First-principles data

LaAuGe in P-6m2, (11-20) surface, 8.8 Å film by r²SCAN+SOC -> density of states within about 0.2 eV of the Fermi level 0.621 states/eV per atom
IrTaBa in P4/nmm, #129 by DFT (PBEsol) -> calculated band gap 0.00 eV
(100)-oriented TiPSe surface in Immm, #71, t$_{film}$ = 10.0 Å by DFT (LDA) (remark: doubtful: it includes the strain energy of another functional's geometry) -> surface energy 1.52 J/m²
(110)-oriented Cr$_2$MnAg$_2$S$_6$ surface in C2/m, #12, t$_{film}$ = 10.1 Å by PBEsol+SOC (remark: doubtful: it includes the strain energy of another functional's geometry) -> surface energy 0.74 J/m²
TlSr$_2$SbO$_6$ in R$\bar{3}$, #148, neutral O vacancy, 30-atom supercell, referenced to the pure elements by DFT (r2SCAN) -> formation energy 2.73 eV
Pd$_4$Sr$_3$Sb$_4$ in Pmmm, #47, neutral Sr vacancy (12-fold site), 33-atom simulation cell by rev-vdW-DF2 -> density of states within about 0.4 eV of the Fermi level 0.404 states/eV per atom
(100)-oriented BaSF surface in C2/m, #12, t$_{film}$ = 5.9 Å by DFT (r2SCAN) -> electron affinity 1.10 eV
Pt$_5$MoV$_4$ in P4/mmm, #123 by hybrid DFT (HSE06) (remark: doubtful: it includes the strain energy of another functional's geometry) -> formation energy -0.59 eV per atom